Computed values

Crystal; System; Method; Remark; Result
amorphous HfO2 with 6.7 OH/nm²; "(cyclopentadienyl)tris(dimethylamido)hafnium adsorbed on a full inhibitor layer of methanesulfonic acid (bound by MeSO3H + OH* → CH3SO3* + H2O; 4.2 per nm²), less one molecule per cell,, cell footprint 1.19 nm²"; HSE06-D3(BJ)//r2SCAN+rVV10; "not checked against measurements; one patch of a glass that a learned potential made; the reference layer relaxed to a lower form"; ΔE_ads for the molecularly adsorbed state (negative = stable) -1.05 eV
T-phase (P42/nmc) Hf0.5Zr0.5O2 (112) film with 8 layers of metal ions and vacuum on both sides; orientation referred to a 3.6 Å × 3.6 Å × 5.2 Å cell, cation planes alternately Hf and Zr, 1 surface O replaced 1:1 with NH per 37 Å² on each face; one-shot HSE06 on r2SCAN+rVV10 orbitals and geometries; not checked against measurements; bulk energy of the parent phase with respect to monoclinic P21/c bulk 125.9 meV per cation